DFT results

When the decomposition of adsorbed Rh(acac)3 to adsorbed Rh(acac)2 and adsorbed acetylacetonate on the rhodium (211) surface precovered with 11.2 boron atoms per square nanometer (1.78 nm² cell, acac: acetylacetonate) is calculated with harmonic transition-state theory on RPBE//rev-vdW-DF2 (remark: the surface itself rearranges; DFT didn't follow the whole path; may be too fast, as any rise to the separated fragments isn't counted; the reactant is unbound in this method, so this means little), the log₁₀ of the forward rate constant kf (s⁻¹) at 200 °C is -5.7, the log₁₀ of the forward rate constant kf (s⁻¹) at 300 °C is -2.4 and the log₁₀ of the forward rate constant kf (s⁻¹) at 400 °C is 0.0.
We ran harmonic transition-state theory on rev-vdW-DF2 on (CH3)2NNH2* dissociation to CH3N(CH2)NH2* + H* on Cl/Ru(0001) with 5.9 Cl atoms/nm² (in-plane cell area 1.02 nm²) (remark: this method missed its lab check on clean surfaces' barriers; may be too fast, as any rise to the separated fragments isn't counted) and found that its log₁₀ of the forward rate constant kf (s⁻¹) at 200 °C is 8.2, its log₁₀ of the forward rate constant kf (s⁻¹) at 300 °C is 8.9 and its log₁₀ of the forward rate constant kf (s⁻¹) at 400 °C is 9.3.
We ran harmonic transition-state theory on rev-vdW-DF2 on HCHO(ad) → CH2(ad) + O(ad) on EtCp/Ir(111) (EtCp precoverage 1.9 × 10¹⁴ cm⁻²) (in-plane cell area 1.61 nm²) (remark: this method missed its lab check on clean surfaces' barriers) and found that its log₁₀ of the forward rate constant kf (s⁻¹) at 200 °C is 3.4, its log₁₀ of the forward rate constant kf (s⁻¹) at 300 °C is 5.2 and its log₁₀ of the forward rate constant kf (s⁻¹) at 400 °C is 6.4.
We ran harmonic transition-state theory on rev-vdW-DF2 on CoH(PF3)4(a) → Co(PF3)4(a) + H(a) on Si-terminated CoSi2(111) predosed to a coverage of 6.1 Co atoms/nm² (in-plane cell area 1.49 nm²) (remark: this method missed its lab check on clean surfaces' barriers; an adsorbed state may be short-lived; the barrier may be far too high, as the path may not begin at the reactant's lowest pose; the program warned about an electronic state; only an estimate, as no saddle converged; may be too fast, as any rise to the separated fragments isn't counted) and found that its log₁₀ of the forward rate constant kf (s⁻¹) at 200 °C is 8.2, its log₁₀ of the forward rate constant kf (s⁻¹) at 300 °C is 8.7 and its log₁₀ of the forward rate constant kf (s⁻¹) at 400 °C is 9.1.
We ran harmonic transition-state theory on RPBE//rev-vdW-DF2 on the reaction MoCp2Cl2* → Mo(cyclo[CCHCHCHCH])CpCl2* + H* on Mo(110) precovered with 9.1 CO per nm² (in-plane cell area 1.75 nm²) (remark: an adsorbed state may be short-lived; may be too fast, as any rise to the separated fragments isn't counted; the reactant is unbound in this method, so this means little) and found that its log₁₀ of the forward rate constant kf (s⁻¹) at 200 °C is -4.2, its log₁₀ of the forward rate constant kf (s⁻¹) at 300 °C is -1.3 and its log₁₀ of the forward rate constant kf (s⁻¹) at 400 °C is 0.7.